Computed values

[DFT (PBEsol)] Nb₂W₃Ta₂ (R-3m, rhombohedral): frequency of the lowest Γ-point optical mode (negative values denote imaginary frequencies) = 125.1 cm-1